amorphous InGaZnO4 cooled from the melt at 3 K/ps, 13 O atoms (those within 4 Å of the defect) at an O vacancy (charge +2; the missing O was bonded to 3 Ga; nearest metals Ga at 1.7 Å, Ga at 2.1 Å, Ga at 2.7 Å, Ga at 2.7 Å and In at 3.3 Å) by r2SCAN (remark: not checked against measurements; a learned potential made the glass; includes a lasting rearrangement of the glass; without the cell's charged background, about 0.2 eV higher per unit of positive charge) → initial-state contribution to the mean oxygen 1s binding-energy shift from the same atoms in the absence of the defect 0.01 eV